Calculated properties

Crystal  Symmetry  Theory  Result
VNb$_2$Mo$_5$  I4/mmm  DFT-PBEsol  elastic stiffness c33 436.7 GPa; elastic stiffness c44 78.04 GPa; Poisson's ratio (Voigt–Reuss–Hill average) 0.323; polycrystalline longitudinal sound velocity 6.293 km s⁻¹; polycrystalline transverse sound velocity 3.218 km s⁻¹; Debye characteristic temperature from elastic data 430.6 K
VIr$_5$  P4/mmm  DFT-PBEsol  elastic stiffness c33 580.0 GPa; elastic stiffness c44 240.2 GPa; Poisson's ratio (Voigt–Reuss–Hill average) 0.254; polycrystalline longitudinal sound velocity 5.618 km s⁻¹; polycrystalline transverse sound velocity 3.227 km s⁻¹; Debye characteristic temperature from elastic data 444.4 K
Mg2SeTe  P4/mmm  DFT-PBEsol  elastic stiffness c33 112.1 GPa; elastic stiffness c44 34.37 GPa; Poisson's ratio (Voigt–Reuss–Hill average) 0.229; polycrystalline longitudinal sound velocity 4.798 km s⁻¹; polycrystalline transverse sound velocity 2.846 km s⁻¹; Debye characteristic temperature from elastic data 329.4 K
Sc$_4$RuAg$_3$  P4/mmm  DFT-PBEsol  elastic stiffness c33 119.1 GPa; elastic stiffness c44 47.82 GPa; Poisson's ratio (Voigt–Reuss–Hill average) 0.343; polycrystalline longitudinal sound velocity 4.716 km s⁻¹; polycrystalline transverse sound velocity 2.308 km s⁻¹; Debye characteristic temperature from elastic data 292.2 K
CsClF  I4/mmm  SG4  elastic stiffness c33 45.06 GPa; elastic stiffness c44 4.81 GPa; Poisson's ratio (Voigt–Reuss–Hill average) 0.310; polycrystalline longitudinal sound velocity 2.739 km s⁻¹; polycrystalline transverse sound velocity 1.436 km s⁻¹; Debye characteristic temperature from elastic data 156.2 K
Ti5Nb  P6/mmm  DFT-PBEsol  elastic stiffness c33 260.2 GPa; elastic stiffness c44 36.76 GPa; highest zone-center phonon frequency of the computed cell 286.3 cm⁻¹; Poisson's ratio (Voigt–Reuss–Hill average) 0.352; polycrystalline longitudinal sound velocity 5.811 km s⁻¹; polycrystalline transverse sound velocity 2.775 km s⁻¹
KGeO$_6$I  P312  optB88-vdW  elastic stiffness c33 48.52 GPa; elastic stiffness c44 20.85 GPa; Poisson's ratio (Voigt–Reuss–Hill average) 0.275; polycrystalline longitudinal sound velocity 4.949 km s⁻¹; polycrystalline transverse sound velocity 2.758 km s⁻¹; Debye characteristic temperature from elastic data 367.1 K
SrCaPt$_3$Zn  R3m  DFT-HSE06  elastic stiffness c33 185.5 GPa; elastic stiffness c44 31.20 GPa; Poisson's ratio (Voigt–Reuss–Hill average) 0.309; polycrystalline longitudinal sound velocity 3.913 km s⁻¹; polycrystalline transverse sound velocity 2.057 km s⁻¹; Debye characteristic temperature from elastic data 255.5 K